CsZnBiBr6 in P-31c was studied in PBEsol+D3(BJ) (remark: doubtful: it includes the strain energy of another functional's geometry), where its ΔE_f equals -1.39 eV atom⁻¹. Re₄Se₅Te₃ in P3m1, no. 156 was studied in MACE-MPA-0 (machine-learned potential) (remark: doubtful: it includes the strain energy of another functional's geometry), where its ΔE_f equals 0.03 eV atom⁻¹. Within RPA@r2SCAN, SnRe₂S₅Te in P3m1, no. 156 is found to have a ΔE_f of -0.21 eV atom⁻¹. Within SevenNet-0 (machine-learned potential), Mg₅PrY₂ in I4/mmm, no. 139 is found to have a ΔE_f of -0.09 eV atom⁻¹. Within MS1, In₅AlN₄Sb₂ in P3m1, no. 156 is found to have a ΔE_f of -0.04 eV atom⁻¹. Within PET-MAD-S 1.6 (machine-learned potential), CaZnSeTe in R3m, no. 160 is found to have a ΔE_f of -1.07 eV atom⁻¹. Within RPA@r2SCAN, Ti₂Se in P6₃/mmc, no. 194 is found to have a ΔE_f of -0.82 eV atom⁻¹. V₃NP in I4/mcm, no. 140 was studied in r²SCAN, where its ΔE_f equals -0.93 eV atom⁻¹. Sr₄SiGeO₈ in Cmmm, no. 65 was studied in MS0 (remark: doubtful: it includes the strain energy of another functional's geometry), where its ΔE_f equals -2.79 eV atom⁻¹. Within PET-OMat-S (machine-learned potential), SrAuSn₃ in I4mm, no. 107 is found to have a ΔE_f of -0.43 eV atom⁻¹. Within r²SCAN, VNiGe in P6̄m2, no. 187 is found to have a ΔE_f of -0.26 eV atom⁻¹. Within r²SCAN, TiPdSi in P6̄2m, no. 189 is found to have a ΔE_f of -0.84 eV atom⁻¹.